| compound | symmetry | method | result | measured |
|---|---|---|---|---|
| ordered Ta0.5Nb0.5C | Pmm2 | DFT-PBEsol | density 10.90 g/cm³; mean distance to the nearest neighbour 2.253 Å; lattice constant a 2.857 Å; lattice constant b 3.027 Å; lattice constant c 5.244 Å; mean distance from the C site to its 6 nearest neighbours 2.258 Å | - |
| AlNi6Au | P4/mmm | DFT-PBEsol | density 10.42 g/cm³; mean distance to the nearest neighbour 2.491 Å; lattice constant a 3.583 Å; lattice constant c 7.151 Å; mean distance from the Au site to its 12 nearest neighbours 2.569 Å | - |
| BiTi2ScO6 | R3 | DFT-PBEsol | density 6.487 g/cm³; mean distance to the nearest neighbour 2.039 Å; lattice constant a 5.514 Å; lattice constant c 13.00 Å; mean distance from the Ti site to its 6 nearest neighbours 2.023 Å | - |
| AlLaPAs | Pmm2 | DFT-PBEsol | density 4.036 g/cm³; mean distance to the nearest neighbour 2.607 Å; lattice constant a 4.153 Å; lattice constant b 4.182 Å; lattice constant c 19.32 Å; mean distance from the La site to its 4 nearest neighbours 2.855 Å | - |
| Al7Cu | P-6m2 | DFT-PBEsol | density 3.365 g/cm³; mean distance to the nearest neighbour 2.727 Å; lattice constant a 2.812 Å; lattice constant c 18.20 Å; mean distance from the Cu site to its 6 nearest neighbours 2.586 Å | - |
| Ga2Au | P4/mmm | DFT-PBE | density 9.568 g/cm³; mean distance to the nearest neighbour 2.626 Å; lattice constant a 3.155 Å; lattice constant c 5.865 Å; mean distance from the Au site to its 12 nearest neighbours 2.905 Å | - |
| Al5BN3P3 | Cm | DFT-PBEsol | density 2.809 g/cm³; mean distance to the nearest neighbour 1.948 Å; lattice constant a 12.45 Å; lattice constant b 3.369 Å; lattice constant c 8.244 Å; β of the conventional cell 106.4 ° | - |
| wurtzite chromium(II) selenide | - | DFT-PBE | density 4.442 g/cm³; mean distance to the nearest neighbour 2.514 Å; lattice constant a 4.066 Å; lattice constant c 6.840 Å; shortest distance from Cr to another atom 2.514 Å | CrSe (hexagonal, P63/mmc): density = 6.1 g/cm³ (298 K) |